Computed values

DFT (r2SCAN) gives a (0001)-oriented surface of CsK2LuNb2O8 (space group P-3) (remark: may be polar) a surface energy of 0.79 J/m2.

r²SCAN+rVV10 with HSE06 band edges predicts that SrTiO3(100) [Pm-3m]/Cu3NbSe4(100) [P-43m] has a valence-band offset (SrTiO3 minus Cu3NbSe4) of -1.21 eV and a conduction-band offset (SrTiO3 minus Cu3NbSe4) of -0.0279 eV.

r²SCAN+rVV10 predicts that the LiCl(100) [Fm-3m]/BN(100) [F-43m] interface has a work of separation of 1.16 J/m2, a minimum atom–atom distance between film and substrate of 1.96 Å and an interface dipole barrier of -0.714 eV.

r²SCAN+rVV10 gives P63/mmc Al5C3N(0001) on P-3m1 Pr2O3(0001) a work of separation of 0.984 J/m2, a minimum atom–atom distance between film and substrate of 1.89 Å and an interface dipole barrier of 0.208 eV.

DFT (r2SCAN) predicts that V5B6 (space group Cmmm) has a volume per atom of 8.6 Å3/atom.

r²SCAN+rVV10 with HSE06 band edges predicts that PbI2(0001) [P6_3mc] [4H polytype]/La2O2S(0001) [P-3m1] has a valence-band offset (PbI2 minus La2O2S) of -0.854 eV and a conduction-band offset (PbI2 minus La2O2S) of -2.74 eV.

r²SCAN+rVV10 predicts that the NbAs(001) [I4_1md]/BaSnO3(110) [Pm-3m] interface has a minimum atom–atom distance between film and substrate of 1.83 Å and an interface dipole barrier of -0.165 eV.

r²SCAN+rVV10 with HSE06 band edges predicts that the Hf5Te4(110) [I4/m]/AlNbO4(20-1) [C2/m] contact (remark: this method failed a lab check: a barrier's change between two metals on one substrate) has a Schottky barrier to the conduction band of 1.67 eV and a Schottky barrier to the valence band of 3.44 eV.